| formula | space group | theory | result |
|---|---|---|---|
| YZnPS | No. 166 | r²SCAN+rVV10 | elastic constant (C11) 129 GPa; elastic constant (C12) 41.1 GPa; elastic constant (C13) 22.2 GPa; elastic constant (C33) 42.0 GPa; elastic constant (C44) 13.2 GPa; elastic constant (C14) -1.6 GPa |
| HoGa3 | No. 194 | r²SCAN | elastic constant (C11) 140 GPa; elastic constant (C12) 44.9 GPa; elastic constant (C13) 45.6 GPa; elastic constant (C33) 156 GPa; elastic constant (C44) 61.9 GPa |